Computed values

compound, case, functional, remark, result
CH₃C adsorbed on Mo(321), 1.11 nm² cell, RPBE//rev-vdW-DF2, -, "integral formation energy per adsorbate at 9.9 nm⁻², CH₄(g)/H₂(g) references 2.25 eV; integral formation energy per adsorbate at 10.8 nm⁻², CH₄(g)/H₂(g) references 2.46 eV"
"HCOOH on H-precovered Ru(0001) at one monolayer, H in fcc hollows", "coverage 0.99 per nm², intact", rev-vdW-DF2, not checked against measurements, adsorbate binding energy Eb (more negative = stronger binding) -0.23 eV